DFT results

Calculations on dissociative electron ionisation of isolated SiH(NiPr<sub>2</sub>) (products: SiH, rearranged NiPr<sub>2</sub>⁺, 2 e⁻) with PBE0-D3(BJ)//ωB97X-D3(BJ) (remark: not checked against measurements) yield a 0 K thermochemical threshold energy of 9.06 eV.
Calculations on scandium-doped zinc blende GaN, 25 at.% on the cation sublattice (stress-free, one quasi-random Ga36Sc12N48 cell) with r²SCAN+rVV10 yield a cell volume divided by the number of cation sites of 24.07 Å3.
With HSE06 hybrid DFT, we obtain for interstitial O<sub>2</sub> in an amorphous In–Ga–Zn oxide with atomic ratio In:Ga:Zn = 3:1:1 (at a site beside a void where it rests at charge 0 as a triplet O2 molecule, with O bonded to In at 2.59 Å, and O bonded to no metal) (remark: a learned potential made the glass; not checked against measurements, and a related check on crystals missed; one site in one model; includes a lasting rearrangement of the glass) an E<sub>c</sub> − ε(0/−2) of 0.34 eV, an E<sub>c</sub> − ε(0/−1) of 0.53 eV and an E<sub>c</sub> − ε(−1/−2) of 0.16 eV.
Calculations on the reaction SiCl2(g) + H* → SiHCl2* (insertion in a surface bond) at a surface Ge atom next to Si on H-passivated Si(001)-(2×1) (2.36 nm² cell) with r²SCAN+rVV10 yield a ZPE(TS) − ZPE(adsorbed state) of -0.02 eV, a ΔZPE of the transition state relative to the separated reactants of -0.01 eV, a zero-point vibrational energy (ZPVE) correction to the adsorption energy of the reactant before it reacts of 0.02 eV and a zero-point energy correction to the reaction energy from the separated reactants to the product of 0.08 eV.